NaAgSc2O4 (P-3m1)
functional: a learned potential, harmonic, on a structure that the potential relaxed and DFT didn't
minimum optical mode frequency at Γ from a machine-learning force field (MLFF, imaginary modes negative): 65 cm-1
ML-potential frequency of the top Gamma-point phonon excluding the LO shift: 693 cm-1
minimum phonon frequency over cell-doubling q-points with a machine-learned interatomic potential (negative values denote imaginary frequencies): 21 cm-1
largest imaginary phonon frequency from a machine-learning potential (given as negative, 0 if none): 0 cm-1
MLIP maximum phonon frequency: 732 cm-1
average vibrational frequency calculated with a machine-learned force field: 334 cm-1